DFT results

DFT (r2SCAN) gives HoBeSi (I41md) (remark: 4f moments left out) a net magnetization of 0.00 μB per atom. DFT (r2SCAN) predicts that BaCdH4 (Pnma) has a net magnetization of 0.00 μB per atom. DFT (r2SCAN) gives Ti8Ga2C4Bi3 (R3m) (remark: the magnetic order is undecided) a net magnetization of 0.05 μB per atom. r2SCAN+U gives Bi7Ni3GaSiO24 (P2/c, No. 13) (remark: the magnetic order is undecided) a net magnetization of 0.00 μB per atom. hybrid DFT (HSE06) gives Li2FeO2 (C2/m, No. 12) a net magnetization of 0.00 μB per atom. DFT (r2SCAN) gives Ni8O7 (P-3m1, No. 164) a net magnetization of 0.00 μB per atom. DFT (r2SCAN) predicts that Ni3CoTe8 (P2/m) (remark: the magnetic order is undecided) has a net magnetization of 0.00 μB per atom. DFT (r2SCAN) gives Li3Ga3As4O12 (I-43d) a net magnetization of 0.00 μB per atom. r2SCAN+rVV10 predicts that Cu2InTe2 (I4/mmm, No. 139) has a net magnetization of 0.00 μB per atom. r2SCAN+rVV10 predicts that Hf2CuBi2 (I4/mmm) (remark: the magnetic order is undecided) has a net magnetization of 0.00 μB per atom. DFT (r2SCAN) gives Na2Tb3Mg2Zr2B8 (P-3m1, No. 164) (remark: 4f moments left out) a net magnetization of 0.00 μB per atom. r2SCAN+rVV10 gives rubidium scandium double tungstate (P2/c, No. 13) a net magnetization of 0.00 μB per atom. r2SCAN+rVV10 gives (NH4)4Rb4NaCd6InF24 (P-1, No. 2) a net magnetization of 0.00 μB per atom. DFT (r2SCAN) predicts that Li2Sr3B26 (Pbam, No. 55) has a net magnetization of 0.00 μB per atom. DFT (r2SCAN) predicts that RbSc2Hf5N8 (R-3m, No. 166) has a net magnetization of 0.00 μB per atom. DFT (PBEsol) predicts that La11AgAl6B60 (P4/mmm, No. 123) has a net magnetization of 0.00 μB per atom. hybrid DFT (HSE06) gives Sc2V5O8 (Immm, No. 71) a net magnetization of 0.00 μB per atom. r2SCAN+D4 predicts that Lu2C (P-3m1, No. 164) (remark: the magnetic order is undecided) has a net magnetization of 0.08 μB per atom. r2SCAN+rVV10 predicts that Tl2HfO3 (Cmcm, No. 63) has a net magnetization of 0.00 μB per atom. revTPSS gives L12 ScPt3 a net magnetization of 0.00 μB per atom. DFT (r2SCAN) gives LiCuIn2S4 (I-4, No. 82) a net magnetization of 0.00 μB per atom. DFT (r2SCAN) predicts that TlCu2Te2 (P-3m1, No. 164) has a net magnetization of 0.00 μB per atom. DFT (r2SCAN) gives SrZnAsH (P4/nmm, No. 129) a net magnetization of 0.00 μB per atom. DFT (r2SCAN) predicts that NaPt3Cu22 (P4/nmm, No. 129) has a net magnetization of 0.00 μB per atom. r2SCAN+U predicts that Sr6Fe4O13 (Cmmm, No. 65) has a net magnetization of 0.00 μB per atom. DFT (PBEsol) gives KSc8B12 (Pmma, No. 51) a net magnetization of 0.00 μB per atom. hybrid DFT (HSE06) predicts that iron(III) arsenate (P3_121, No. 152) has a net magnetization of 0.00 μB per atom. DFT (r2SCAN) gives Mg6TiO8 (Cmcm, No. 63) a net magnetization of 0.00 μB per atom. r2SCAN+U gives InCrO3 (P21/c) (remark: the magnetic order is undecided) a net magnetization of 0.60 μB per atom. r2SCAN+rVV10 predicts that KZr2Se4 (Cmcm) (remark: the magnetic order is undecided) has a net magnetization of 0.08 μB per atom. r2SCAN+D4 gives Au2TeO6 (P2_1/c, No. 14) a net magnetization of 0.00 μB per atom. DFT (r2SCAN) predicts that Nb6AlBi (P4/mmm, No. 123) has a net magnetization of 0.00 μB per atom.